Simulation summary

compound, space group, case, theory, result
SnI3, C2/m, -, LMBJ, computed band gap 2.09 eV
YSO, Cmce, -, SevenNet-l3i5 (machine-learned potential), volume 16.9 Å³/atom
ordered PtSe1.2Te0.8, P3m1, -, BEEF-vdW, computed band gap 0.00 eV
ordered Mg0.5Zn0.5S0.75Te0.25, R3m, -0.75% equibiaxial strain in (0001), r2SCAN meta-GGA, computed band gap 0.77 eV
ordered Mg0.5Cd1.5SnO4, R-3m, -, PET-OMat-S+D3(BJ) (machine-learned potential), volume 13.5 Å³/atom
HfZrTiTe6, P3m1, -, HSE06+D3(BJ), volume 26.7 Å³/atom
Mg2ZnO3, Immm, -, GGA-PBEsol, static permittivity 14.3
Sr2OTe, P4/nmm, -, r2SCAN meta-GGA, shear modulus (Hill average) 18.61 GPa; Young's modulus (Hill average) 49.35 GPa; elastic constant C11 72.80 GPa; elastic constant C12 65.67 GPa; elastic constant C13 15.87 GPa
Zr2AgZn, Pmm2, -, r2SCAN meta-GGA, "density of states within about 0.2 eV of the Fermi level 0.826 states/eV per atom; mean Fermi velocity 3.424 10⁵ m/s; Drude plasma energy (mean over directions) 4.296 eV; resistivity times mean free path, ρλ (mean over directions) 12.25 10⁻¹⁶ Ω m²"
ordered Mg0.75Zn0.25Te, P-43m, +3% equibiaxial strain in (111), r2SCAN meta-GGA, lowest optical phonon at the zone centre (negative if imaginary) 61.10 cm⁻¹; mean electronic relative permittivity 5.590; long-wavelength refractive index (mean over directions) 2.364; birefringence (extraordinary less ordinary index) -0.023
Cs2PdO2, Cmc21, -, r2SCAN meta-GGA, volume 20.8 Å³/atom
BeZnTe2, I-42d, -, GGA-PBEsol, long-wavelength refractive index (mean over directions) 2.873; birefringence (extraordinary less ordinary index) -0.033